{"formula": "Ag adatom at a close-packed Al(100) step", "xc": "GGA-PBEsol", "remark": "the same calculation in r2SCAN+rVV10 missed its lab check on metal adatoms", "adsorption energy at the base of the step, with respect to an isolated atom (negative means binding) [eV]": -3.177}
{"formula": "Fe adatom at a close-packed Rh(100) step", "xc": "GGA-PBEsol", "remark": "the same calculation in r2SCAN+rVV10 missed its lab check on metal adatoms", "adsorption energy at the base of the step, with respect to an isolated atom (negative means binding) [eV]": -5.752}